Computed values

Formula & System & Functional & Remark & Energy of dissociation at 0 K [eV] \\
\hline
gas-phase dissociation 1-C6H12⁺ → CH3CH2CH2CHCHCH2 + H⁺ & parent molecule: 1-hexene & ωB97M-V//ωB97X-D3(BJ) & not checked against measurements & 7.86 \\